{"compound": "Ga3Al2N4Sb", "space_group": "Cm", "method": "LDA", "density of states within about 0.2 eV of the Fermi level [states/eV per atom]": 0.157}
{"compound": "Fe2Pt2PdNi", "space_group": "P4mm", "method": "PBEsol+SOC", "density of states within about 0.2 eV of the Fermi level [states/eV per atom]": 1.026, "largest spin moment on one atom [μB]": 2.880, "largest orbital moment on one atom, in size [μB]": 0.067}
{"compound": "AgIn5", "space_group": "Cmmm", "method": "GGA-PBEsol", "density of states within about 0.2 eV of the Fermi level [states/eV per atom]": 0.420}
{"compound": "Ir3TiAl4", "space_group": "P2/m", "method": "r²SCAN", "density of states within about 0.2 eV of the Fermi level [states/eV per atom]": 0.417}
{"compound": "In3GaP2Sb2", "space_group": "Pm", "system": "fixed In3GaAs2Sb2 cell", "method": "GGA-PBEsol", "density of states within about 0.2 eV of the Fermi level [states/eV per atom]": 0.107}
{"compound": "NiCu5", "space_group": "P2/m", "method": "HSE", "density of states within about 0.2 eV of the Fermi level [states/eV per atom]": 0.269}
{"compound": "Sc4BiSe3", "space_group": "I4/mmm", "method": "r²SCAN", "density of states within about 0.2 eV of the Fermi level [states/eV per atom]": 0.533, "shear modulus (Hill average) [GPa]": 43.19, "Young's modulus (Hill average) [GPa]": 109.6, "elastic constant C11 [GPa]": 182.3, "elastic constant C12 [GPa]": 25.82, "elastic constant C13 [GPa]": 26.29}
{"compound": "MnOs6Ga", "space_group": "P-6m2", "method": "r2SCAN+rVV10", "density of states within about 0.2 eV of the Fermi level [states/eV per atom]": 0.994}